Simulation summary

PBE0@PBE predicts that a sheet of Hf<sub>2</sub>Se<sub>6</sub>Zr [P-31m, no. 162] (layer count 3) has an electron affinity (EA) of 4.49 eV.
RPBE predicts that the (110) face of PbSnTe<sub>2</sub> [P4/mmm, no. 123] (thickness t = 9.7 Å) has an electron affinity (EA) of 3.69 eV.
DFT-PBE predicts that the (010) face of ordered NaAuTe<sub>0.5</sub>Se<sub>0.5</sub> [Amm2, no. 38] (thickness t = 4.7 Å) has an electron affinity (EA) of 3.11 eV.
LAK gives a sheet of Se<sub>8</sub>Sn<sub>3</sub>Zr [P-3m1, no. 164] (1L) an electron affinity (EA) of 5.60 eV.
DFT-PBEsol predicts that a sheet of GaSe has an electron affinity (EA) of 3.78 eV.
DFT-PBE gives the (001) surface of HfTiO4 [P21] (15.2 Å film) an electron affinity (EA) of 1.19 eV.
DFT-PBEsol predicts that the (11-20) face of beta-NaS (thickness t = 4.5 Å) has an electron affinity (EA) of 1.99 eV.
PBE+D3(BJ) predicts that a sheet of rhombohedral S<sub>2</sub>W (layer count 4) (remark: doubtful) has an electron affinity (EA) of 3.86 eV.